DFT results

| Formula | Symmetry | System | Method | Remark | Formation energy [eV] |
|---|---|---|---|---|---|
| CN2Nb2Ta | P3m1, #156 | neutral Nb vacancy (VNb) (site 1 of 4), pure-element reservoirs, 48-atom supercell | r2SCAN meta-GGA | - | 3.69 |
| Al3AsP2 | Pm, #6 | neutral Li interstitial defect (Li_i), pure-element reservoirs, 48-atom supercell | rev-vdW-DF2 | doubtful: it includes the strain energy of another functional's geometry | 0.23 |
| SrCd2Ge2 | I4/mmm | neutral Cd-on-Ge antisite, 25-atom cell, from the pure elements | PET-OMat-S (machine-learned potential) | - | -0.05 |
| Cd2MgSe3 | Cm, #8 | neutral Mg self-interstitial (Mg_i), pure-element reservoirs, 24-atom supercell | PET-OMat-S (machine-learned potential) | - | 1.18 |
| CGe2Si3 | Cm, #8 | neutral C vacancy (VC), pure-element reservoirs, 36-atom supercell | r2SCAN meta-GGA | - | 1.15 |
| RbNa2Au3Bi2 | R-3m | neutral Rb vacancy, 32-atom cell, from the pure elements | PBEsol+D3(BJ) | doubtful: it includes the strain energy of another functional's geometry | 2.41 |
| AgAl9CuPt | P4mm, #99 | neutral Pt-on-Cu antisite (PtCu), pure-element reservoirs, 48-atom supercell | r2SCAN meta-GGA | - | -1.86 |
| Al3As5B2 | I-4m2, #119 | neutral Al vacancy (VAl) (site 1 of 2), pure-element reservoirs, 50-atom supercell | TM | doubtful: it includes the strain energy of another functional's geometry | 2.17 |
| Pb7SSe2Te4 | P1 | neutral S-on-Pb antisite (site 1 of 7), 28-atom cell, from the pure elements | DFT-LDA | - | 1.71 |
| Ag7Au3In2 | P3m1, #156 | neutral Ag vacancy (VAg) (site 5 of 7), pure-element reservoirs, 48-atom supercell | HSE06 hybrid DFT | doubtful: it includes the strain energy of another functional's geometry | 0.74 |
| C3HfNbTa | P3m1, #156 | neutral O interstitial defect (O_i), pure-element reservoirs, 48-atom supercell | r2SCAN+rVV10 | - | 0.50 |
| Pt5Zn3 | Cmmm, #65 | neutral Zn vacancy (VZn) (next to 10 Pt and 2 Zn), Pt-rich limit, 32-atom supercell | HSE06 hybrid DFT | doubtful: it includes the strain energy of another functional's geometry | 1.12 |